First-principles data

According to transition-state theory on r2SCAN+rVV10, the reaction HCOOH → CH2O2(CH3)* (in which the surface's Si-C bond parts, with what it took from the surface in brackets) on SiOCH model surface of methylated a-SiO$_{2}$ (2.8 Si-CH$_{3}$/nm², 1.4 OH/nm²) (1.45 nm² cell, gas at 10 Pa) (remark: this method missed its lab check on sticking probabilities; one patch of a glass that a learned potential made; the slab may have a lower form; with estimated vibrations) has a log10(ν / s⁻¹) of the reaction out of the adsorbed state at 250 °C of 11.4 and a log10[k(250 °C)/s⁻¹] for the adsorbed precursor state reacting of -18.3.

According to r2SCAN with half a core hole, an O atom (neighbours Ga at 1.83 Å (which has 4 O), Ga at 1.90 Å (5 O), Zn at 1.97 Å (4 O)) in low-density non-crystalline InGaZnO$_{4}$ (mass density 5.53 g/cm³) (defect-free, quenched sample 4, 1 eV broadening, energy scale calibrated to ZnO's measured peak) (remark: such values missed their lab check; a learned potential made the glass) has a photon energy at which the O K-edge absorption cross section first reaches 0.25 Mb of 532.99 eV, an O K-edge XAS centroid (528–548 eV) of 539.13 eV, a photon energy of the 1st of 3 absorption maxima at the oxygen K edge of 535.6 eV, an O K-edge absorption peak energy (2nd of 3 peaks) of 538.1 eV and an O K-edge absorption peak energy (3rd of 3 peaks) of 541.4 eV.